{"formula": "SrMg₃S₄", "sg": "#65", "xc": "DFT-PBEsol", "bulk modulus [GPa]": 70}
{"formula": "Ti3VCN", "sg": "Imm2", "xc": "DFT-PBEsol", "bulk modulus [GPa]": 189}
{"formula": "KBC", "sg": "#194", "xc": "DFT (LDA)", "bulk modulus [GPa]": 133}
{"formula": "ScHfRhZn", "sg": "#99", "xc": "PET-OMAD-S (machine-learned potential)", "bulk modulus [GPa]": 110}